Simulation summary

We ran r²SCAN on the (Zr(Hf) + C(O)) complex in baddeleyite-type HfO2 (net charge -2, at the O lattice position having 4 Hf atoms 2.14 to 2.25 Å away) (remark: such values missed their lab check, which had only other elements; the frozen core may make Hf's shifts 10 to 20% too large) and found that its average initial-state Hf 4f core-level shift (CLS, binding-energy scale) from pristine bulk for 2 atoms in the shell 2.6 Å from the defect center, lower in value of the shell's 2 environments is -1.06 eV, its initial-state Hf 4f core-level binding energy shift relative to the pristine crystal for an atom 2.6 Å from the defect center (higher value of 2 inequivalent site types at that distance) is -0.98 eV and its initial-state Hf 4f BE shift vs. pristine bulk (one atom, 3.8 Å from defect center) is -0.54 eV.